First-principles data

Task: estimate the transition-state theory on HSE06-D3(BJ)//r²SCAN+rVV10 result for the reaction Ge2H6(g) → GeH3* + GeH3* (dissociative adsorption; the two halves go to facing atoms of two dimer rows) at whichever two nearby dimer atoms give the lowest path (bare Si and bare Si) on clean strained Si(001)-(2×1), ε∥ = −3.0% (in-plane supercell area 2.22 nm²) (remark: r2SCAN+rVV10 missed its lab check on barriers; a state with two lone dangling bonds may have a lower, spin-polarized form).
Answer: lg(r/s⁻¹) per free surface site, gas → TS, 1 Torr, 400 °C 3.3, lg(r/s⁻¹) per free surface site, gas → TS, 1 Torr, 600 °C 3.0, lg(r/s⁻¹) per free surface site, gas → TS, 1 Torr, 800 °C 2.9, lg(r/s⁻¹) per free surface site, gas → TS, 1 Torr, 1000 °C 2.8, log10(k/s⁻¹) from the adsorbed state at 400 °C 7.8 and log10(k/s⁻¹) from the adsorbed state at 600 °C 8.9

Q: What does transition-state theory on RPBE//r²SCAN+rVV10 give for the reaction Ge-H* + MoO2Cl2 → Ge-MoO2Cl* + HCl (ligand exchange on a hydrogen-ended surface) on dimerized Ge(100)-(2×1), θ(H) = 1 ML, one H on every dimer atom (in-plane supercell area 1.28 nm²) (remark: not checked against measurements)?
A: The lg(r/s⁻¹) per free surface site, gas → TS, 1 Torr, 100 °C is -21.5, the lg(r/s⁻¹) per free surface site, gas → TS, 1 Torr, 200 °C is -16.7, the lg(r/s⁻¹) per free surface site, gas → TS, 1 Torr, 300 °C is -13.5 and the lg(r/s⁻¹) per free surface site, gas → TS, 1 Torr, 400 °C is -11.3.

Task: estimate the transition-state theory on HSE06-D3(BJ)//r²SCAN+rVV10 result for the etch step (*Ge)(*GeH)(*Si)SiH + H2O(g) → (*GeH)(*Si)SiH(OH) + *GeH (H2O breaking the Si-Ge back bond) on (2×1) Si₀.₅Ge₀.₅(100) with one hydrogen atom chemisorbed on each atom of the surface dimers (reacting Si initially bonded to H (1.49 Å), Si (2.36 Å), Ge (2.40 Å) and Ge (2.45 Å), breaking the 2.40 Å bond, cell area 1.22 nm²) (remark: r2SCAN+rVV10 missed its lab check on barriers; one random arrangement of the alloy).
Answer: common logarithm of the rate in s⁻¹ per empty site for crossing the barrier from the gas at 1 Torr and 25 °C -18.5, common logarithm of the rate in s⁻¹ per empty site for crossing the barrier from the gas at 1 Torr and 250 °C -9.6, common logarithm of the rate in s⁻¹ per empty site for crossing the barrier from the gas at 1 Torr and 600 °C -4.8, log10(k/s⁻¹) for barrier crossing from the adsorbed state at 25 °C -12.9 and log10(k/s⁻¹) for barrier crossing from the adsorbed state at 250 °C -2.9

Task: estimate the transition-state theory on RPBE//r²SCAN+rVV10 result for the etch step (*O)SiF3 + CF2(g) → SiF3-CF2-*O (CF2 inserting into the Si-O back bond; once the site has reacted with 1 HF) on α-quartz SiO2(0001) with 9.7 F per nm² (1.44 nm² cell) (remark: r2SCAN+rVV10 missed its lab check on barriers).
Answer: common logarithm of the rate in s⁻¹ per empty site for crossing the barrier from the gas at 1 Torr and 25 °C -28.8, common logarithm of the rate in s⁻¹ per empty site for crossing the barrier from the gas at 1 Torr and 250 °C -16.3 and common logarithm of the rate in s⁻¹ per empty site for crossing the barrier from the gas at 1 Torr and 600 °C -9.5